Computed values

Ti5IrGa2 (I4/mmm)
functional: r²SCAN
density of states within about 0.4 eV of the Fermi level: 0.773 states/eV per atom

YAuBi2 (P4/mmm), neutral Au-on-Y antisite, 32-atom cell
functional: vdW-DF-cx
density of states within about 0.4 eV of the Fermi level: 0.495 states/eV per atom

LaScAl2 (#225)
functional: SCAN+rVV10
density of states within about 0.4 eV of the Fermi level: 0.456 states/eV per atom

Cu2Bi5O12 (#12), neutral V_O center (next to 2 Bi and 2 Cu), 38-atom simulation cell
functional: LDA
density of states within about 0.4 eV of the Fermi level: 0.474 states/eV per atom
net spin moment of the cell: 0.000 μB
largest spin moment on one atom: 0.000 μB

HfPdAgAl (#216)
functional: GGA-PBEsol
density of states within about 0.4 eV of the Fermi level: 0.402 states/eV per atom

Ge2Si3C3 (#6), neutral V_Ge center (site 1 of 2), 32-atom simulation cell
functional: HISS
density of states within about 0.4 eV of the Fermi level: 0.080 states/eV per atom

Ba3Ga2GeSi (#15)
functional: GGA-PBEsol
density of states within about 0.4 eV of the Fermi level: 0.489 states/eV per atom

Y2Pt5Cu5 (#47)
functional: r2SCAN+rVV10
density of states within about 0.4 eV of the Fermi level: 0.365 states/eV per atom

WRuCo2 (#123), neutral W_Ru center, 32-atom simulation cell
functional: GGA-PBEsol
density of states within about 0.4 eV of the Fermi level: 0.863 states/eV per atom

SrY3Zn4 (#123), neutral V_Sr center, 32-atom simulation cell
functional: HSE06
density of states within about 0.4 eV of the Fermi level: 0.611 states/eV per atom

HfZrCS (#186), neutral Zr_i center, 32-atom simulation cell
functional: GGA-PBEsol
density of states within about 0.4 eV of the Fermi level: 0.321 states/eV per atom

HfZrPd2Cu2Al2 (P-4m2), Zn substituting for Al (site 1 of 2), 1 in 8
functional: GGA-PBEsol
density of states within about 0.4 eV of the Fermi level: 0.447 states/eV per atom

G-phase MnAl12, Au_Al center, 2.08% Au doping
functional: SCAN+rVV10
density of states within about 0.4 eV of the Fermi level: 0.298 states/eV per atom

SrPbCuO2F2 (Cmcm)
functional: r²SCAN
density of states within about 0.4 eV of the Fermi level: 0.155 states/eV per atom
energy of mixing from Sr2CuO2F2 and Pb2CuO2F2 in the I4/mmm structure: -6.200 meV/atom

Zr3RuRh2 (#123), neutral Rh_Ru center, 24-atom simulation cell
functional: HSE06
density of states within about 0.4 eV of the Fermi level: 0.664 states/eV per atom

Ir2Co2PtAl5 (#12), neutral Pt_Ir center, 30-atom simulation cell
functional: r2SCAN+SOC
density of states within about 0.4 eV of the Fermi level: 0.353 states/eV per atom

Y3Zn4Ga4 (#12)
functional: r²SCAN
density of states within about 0.4 eV of the Fermi level: 0.237 states/eV per atom

Ca2IrNi4Sb3 (C222)
functional: WC
density of states within about 0.4 eV of the Fermi level: 0.850 states/eV per atom

PdAu (#12), neutral O_i center, 36-atom simulation cell
functional: HSEsol
density of states within about 0.4 eV of the Fermi level: 0.408 states/eV per atom

TaMn4Ru (#216), Ni_Ru center, 1 of 4 replaced
functional: r²SCAN
remark: doubtful: the average over energy may be far from the value at the Fermi level itself, and can even change the other way
density of states within about 0.4 eV of the Fermi level: 1.144 states/eV per atom

RhB (#194), neutral Rh_B center, 32-atom simulation cell
functional: GGA-PBEsol
density of states within about 0.4 eV of the Fermi level: 0.335 states/eV per atom

Pt2AuTe3 (#164), S_Te center, 1 of 18 replaced
functional: GGA-PBEsol
density of states within about 0.4 eV of the Fermi level: 0.395 states/eV per atom

Ti2Sn (#63)
functional: r2SCAN+D3(BJ)-ATM
density of states within about 0.4 eV of the Fermi level: 1.015 states/eV per atom

Y5Ir2Pb (Fmmm), neutral Ir vacancy (site 2 of 2), 32-atom cell
functional: HSE06
density of states within about 0.4 eV of the Fermi level: 0.757 states/eV per atom

Co6Al5Ge (#65), Cu_Co center (14-fold site), 8.33% Cu doping
functional: HISS
density of states within about 0.4 eV of the Fermi level: 0.256 states/eV per atom
spin polarisation near the Fermi level: -17.64 %
net spin moment of the cell: 9.684 μB
largest spin moment on one atom: 1.249 μB

L12 Pt3Ag
functional: LDA
density of states within about 0.4 eV of the Fermi level: 0.915 states/eV per atom

CaMg2Ir (#63), Ag_Mg center, 1 of 16 replaced
functional: GGA-PBEsol
density of states within about 0.4 eV of the Fermi level: 0.421 states/eV per atom

ScMnGe (P31m), neutral C interstitial, 27-atom cell
functional: HSE12s
density of states within about 0.4 eV of the Fermi level: 0.352 states/eV per atom
spin polarisation near the Fermi level: -63.49 %
net spin moment of the cell: 35.45 μB
largest spin moment on one atom: 4.285 μB

ordered Fe3Ga0.5Al0.5 (#123), Pb_Al center, 1 of 4 replaced
functional: LDA
density of states within about 0.4 eV of the Fermi level: 0.830 states/eV per atom
spin polarisation near the Fermi level: -32.04 %
net spin moment of the cell: 54.52 μB
largest spin moment on one atom: 2.295 μB

Nb2VMo (#225), neutral Nb_Mo center, 32-atom simulation cell
functional: HSE06
density of states within about 0.4 eV of the Fermi level: 1.042 states/eV per atom

TaVSi (Pnma)
functional: GGA-PBEsol
density of states within about 0.4 eV of the Fermi level: 0.447 states/eV per atom
shear modulus (Hill average): 126.9 GPa
Young's modulus (Hill average): 319.7 GPa
Poisson's ratio (Hill average): 0.259
longitudinal speed of sound in a polycrystal: 6.227 km/s
transverse speed of sound in a polycrystal: 3.549 km/s

rhombohedral V2O3, P_O center, 1 of 24 replaced
functional: HSE06
remark: doubtful: the result may owe much to the strain of another method's geometry
density of states within about 0.4 eV of the Fermi level: 0.013 states/eV per atom